{"formula": "Zn in place of Cu at a Σ5 symmetric tilt grain boundary in FCC Cu (boundary plane (210), tilt axis [001])", "case": "one Zn atom per 0.14 nm² of boundary, pulled along its normal at 0 K with the lateral lattice held, 30-site bicrystal 3.6 Å across at its narrowest with boundaries 12 Å apart", "xc": "r2SCAN", "mean lateral stress (at the highest normal stress, tension positive) [GPa]": 12.1, "shear stress on the boundary plane (at the highest normal stress) [GPa]": 0.0}